Calculated properties

GGA-PBEsol gives SrLaPt2As2 (space group P-3m1) a volume of 22.5 Å³/atom.
MACE-MPA-0 (machine-learned potential) gives MgMo2Ni3 (space group P4/mmm) a volume of 13.3 Å³/atom.
SCAN+rVV10 gives Ta2CrWN2 (space group P4mm) a volume of 11.5 Å³/atom.
PET-OMat-S (machine-learned potential) predicts that RuCo4AlSi4 (space group Amm2) has a volume of 11.4 Å³/atom.
MACE-MPA-0 (machine-learned potential) gives Fe4Ni (space group R-3m) a volume of 11.8 Å³/atom.
GGA-PBEsol gives Zr6VSb2 (space group P-62m) a volume of 21.1 Å³/atom.
GGA-PBEsol gives Mg2ZnS2Te (space group Cmc21) a volume of 24.3 Å³/atom.
HSE predicts that Pb4SSe2Te (space group P4/mmm) has a volume of 30.1 Å³/atom.
r²SCAN gives V6CrFe (space group P4/mmm) a volume of 12.4 Å³/atom.
PET-OMat-S (machine-learned potential) predicts that Pt2Ti2SiGe (space group P4mm) has a volume of 15.8 Å³/atom.
GGA-PBEsol predicts that Ni3PdCu2Sn2 (space group Pn-3m) has a volume of 13.5 Å³/atom.
r2SCAN+rVV10 gives Ti3Pt2NiSi3 (space group Imm2) a volume of 15.9 Å³/atom.
r²SCAN gives Cr3W3B8 (space group P-1) (remark: doubtful) a volume of 9.1 Å³/atom.
HSE06+D3 gives ZrSHBr (space group R3m) a volume of 18.1 Å³/atom.
r2SCAN+D3(BJ) predicts that NbPo2H (space group R3m) has a volume of 21.9 Å³/atom.
MACE-MPA-0 (machine-learned potential) predicts that AlGaBi2O8 (space group Immm) has a volume of 12.1 Å³/atom.
r²SCAN predicts that Ca3Ag2AuPSb2 (space group Amm2) has a volume of 23.2 Å³/atom.
BEEF-vdW predicts that LaY2Li2Ag (space group I4mm) has a volume of 26.2 Å³/atom.
GGA-PBEsol gives MnSn (space group P6/mmm) a volume of 17.9 Å³/atom.
BEEF-vdW gives GaSn2As (space group I-42d) a volume of 31.2 Å³/atom.
GGA-PBEsol predicts that RbKIn2Sb2H2 (space group Pm) has a volume of 28.8 Å³/atom.
GGA-PBEsol predicts that TaMo2C2 (space group P4/mbm) has a volume of 11.2 Å³/atom.
rev-vdW-DF2 gives TiCl2I (space group Cmcm) a volume of 28.1 Å³/atom.
PET-MAD-S 1.6 (machine-learned potential) predicts that Bi2SbTe (space group R-3m) (remark: doubtful: it relaxed to a cell whose proportions differ from the given one's by over 8%) has a volume of 32.6 Å³/atom.
SevenNet-0 (machine-learned potential) gives Ti4Mn3Ir (space group Pmmm) a volume of 13.7 Å³/atom.
r²SCAN predicts that InAl5 (space group P2/m) has a volume of 17.5 Å³/atom.
MACE-MPA-0 (machine-learned potential) gives Mn3SiC (space group I4/mcm) a volume of 10.4 Å³/atom.
GGA-PBEsol gives Cd3Hg2S5 (space group Imm2) a volume of 25.1 Å³/atom.
EAM (force field) gives Zr2Ni2Ag (space group P4/mbm) a volume of 16.6 Å³/atom.
r²SCAN gives AlB3N4 (space group R3m) a volume of 7.0 Å³/atom.
r²SCAN gives D1a TiCu4 a volume of 12.3 Å³/atom.
r2SCAN+D3(BJ) predicts that AuF2 (space group Cmce) has a volume of 15.2 Å³/atom.